{"compound": "Mo₂O₇Si₂", "space_group": "C2/m", "method": "r2SCAN+U", "rigidity modulus [GPa]": 73, "Young's modulus [GPa]": 194}